First-principles data

gas-phase ligand exchange Ir(hfac)(CO)2 + Si2H6 → IrH(CO)2 + CF3C(O)CHC(CF3)OSiH2SiH3, hfac: hexafluoroacetylacetonate by ωB97X-D3(BJ) => Ir-H distance (new bond in the first product) 1.54 Å, Ir-H Mayer bond order (new bond in the first product) 0.97, Hirshfeld charge on the Ir in the first product -0.01 e, Si-O distance (new bond in the second product) 1.71 Å, Si-O Mayer bond order (new bond in the second product) 0.97, Hirshfeld charge on the Si at the reaction site in the second product 0.30 e